Crystal & Space group & Method & Result \\
\hline
Cs$_{3}$LaHo$_{2}$Se$_{6}$ & C2/m & r2SCAN+rVV10 shifted to the HSE06 gap & index of refraction at 589 nm for light polarized perpendicular to the ab-plane 2.34; RI at 589 nm (along b) 2.44; refractive index at 589 nm for light polarized along a 2.44 \\
C$_{12}$H$_{12}$ErNaO$_{12}$ & C222$_{1}$ & r2SCAN+rVV10 shifted to the HSE06 gap & refractive index at 589 nm for light polarized along a 1.73; RI at 589 nm (along b) 1.83; c-axis refractive index at 589 nm 1.58 \\
Ba$_{2}$SnVO$_{6}$ & I4/mmm & r2SCAN+U shifted to the HSE06 gap & index of refraction at 589 nm for light polarized perpendicular to the c-axis 2.12; c-axis refractive index at 589 nm 2.26 \\
Tl$_{5}$Se$_{2}$Cl & P4/ncc & r2SCAN+rVV10 shifted to the HSE06 gap & index of refraction at 589 nm for light polarized perpendicular to the c-axis 4.23; c-axis refractive index at 589 nm 4.31 \\